First-principles data

LDA predicts that the neutral boron vacancy in RuB2 (Pmmn, orthorhombic) (calculated in a cell of 24 atoms) has an average DOS within approximately ±0.4 eV of the Fermi level of 0.213 states/eV per atom.

AM05 gives a neutral Ga-on-Hf antisite (13-fold site) in Hf6FeGa2 (P-62m) (27-atom cell) an average DOS within approximately ±0.4 eV of the Fermi level of 0.908 states/eV per atom.

PBE+D3(BJ) gives WVS2Se2 (P3m1) an average DOS within approximately ±0.4 eV of the Fermi level of 0.300 states/eV per atom, a spin polarization around the Fermi energy of -19.83 % and a maximum local spin moment of 0.652 Bohr magnetons.

GGA-PBEsol gives a cadmium-for-antimony substitution (site 2 of 2) in β-Sb2Te3 (sublattice concentration 1/12) an average DOS within approximately ±0.4 eV of the Fermi level of 0.545 states/eV per atom.

RPBE predicts that the neutral nitrogen vacancy in NbTaN (P3m1, trigonal) (calculated in a cell of 27 atoms) has an average DOS within approximately ±0.4 eV of the Fermi level of 0.491 states/eV per atom.

optB88-vdW gives ZrSSe (P-6m2) an average DOS within approximately ±0.4 eV of the Fermi level of 0.294 states/eV per atom.

GGA-PBEsol predicts that a neutral Ge-on-Si antisite in GeSi2C2Sn (I-4m2) (30-atom cell) has an average DOS within approximately ±0.4 eV of the Fermi level of 0.163 states/eV per atom.

GGA-PBE gives TiGa (R-3m, rhombohedral) an average DOS within approximately ±0.4 eV of the Fermi level of 1.182 states/eV per atom.